Computed values

Crystal, Space group, System, Theory, Result, observed
Lu4FeCo3C4, P42/mmc, "double counting: fixed, bands: r2scan, kelvin: 600", "r²SCAN+DMFT at 600 K with a fixed double counting, paramagnetic", energy gap from paramagnetic DMFT 0.0 eV; maximum persistent local magnetic moment along one axis in the paramagnetic state (DMFT) 1.06 Bohr magnetons; largest instantaneous local magnetic moment along one axis from DMFT 1.91 Bohr magnetons, -
Lu2VO5, Pnma, -, r²SCAN+U, volume per atom 12.6 A^3/atom, -
RbN, Immm, -, r²SCAN+rVV10, maximum local moment m_max 0.30 Bohr magnetons; spontaneous magnetization 0.00 T; E(lowest non-FM order) − E(FM) -27 meV per magnetic atom, -
Fe2ZrO4, I-4, -, HSE06, calculated bandgap 1.92 eV, -
1T-iridium ditelluride, -, -, r²SCAN+rVV10, ρ_calc 10.17 g/cc; atomization energy per atom 4.51 eV atom⁻¹; N(EF) 0.566 per eV per atom, density = 10.3 g/cm³ (X-ray density)
V3BC2, Pmma, -, r²SCAN, formation energy per atom -0.68 eV atom⁻¹, -
CrHfN, P4/nmm, -, r²SCAN, calculated bandgap 0.00 eV, -
Na2Ni3Mn2Sn2O10, P-1, -, PBE0, formation energy per atom -1.67 eV atom⁻¹, -
MgAuBi, F-43m, -, r²SCAN+rVV10, bulk modulus K 73 GPa, -
NbOF, P-1, -, r²SCAN, volume per atom 15.0 A^3/atom, -
Fe2Ga4Al, P4/mbm, -, r²SCAN, ρ_calc 6.84 g/cc; E_compound − E_competing phases 79 meV atom⁻¹; atomization energy per atom 3.53 eV atom⁻¹; N(EF) 0.31 per eV per atom, -
AgHf2BO6, P21/c, -, r²SCAN, volume per atom 11.2 A^3/atom, -
ScMgNi5, R3, -, r²SCAN, volume per atom 12.8 A^3/atom, -
ThMn4C4(121), I4/m, -, r²SCAN, vacuum work function 3.68 eV, -
Mn2F5, C2/m, -, r²SCAN+U, bulk modulus K 72 GPa, -
NaCdAs, P4/nmm, -, r²SCAN, relative energy of the half-Heusler phase 4 meV atom⁻¹, -